First-principles data

formula & space group & system & method & remark & result \\
\hline
tetragonal SrAu2ZnSn & I-4m2 & (100) slab, film 6.6 angstroms in thickness & HSE06 & - & calculated bandgap 0.00 eV \\
Ga5Al3P8 & Pmm2 & neutral P vacancy (site 2 of 5), 32-atom cell & WC & doubtful: the moment doesn't fit the electron count, so bands are partly filled on this k-mesh & calculated largest spacing between adjacent energy levels near the Fermi level 0.396 eV; calculated energy of the lowest unoccupied state relative to the highest occupied state 0.000 eV \\
VRh3 & Pm-3m & - & AM05 & - & N(E) within ~0.4 eV of EF 0.765 states/eV per atom \\
orthorhombic Ag2ClBr & Fmm2 & (100) slab, film 16.8 angstroms in thickness & HSE06 & - & surface formation energy 0.08 J/m² \\
tetragonal CsRbLi2Se2 & P4mm & Va_Se[0] defect (site 1 of 2), relative to the pure elements, supercell of 48 atoms & BLYP+D3 & doubtful: it includes the strain energy of another functional's geometry & E_form 5.75 eV \\
triclinic Bi4O7 & P-1 & - & PBEsol & - & hole effective mass (harmonic mean over directions) 1.921 m_e; median photon energy hν for optical transitions 5.198 eV \\
RbKAuAs & Ama2 & (110) surface, 7.3 Å film & HSE06 & - & WF 2.55 eV \\
trigonal Ca2SnTe3 & P-3m1 & (11-20) slab, film 6.7 angstroms in thickness & LDA & - & E_vac − E_VBM 4.20 eV \\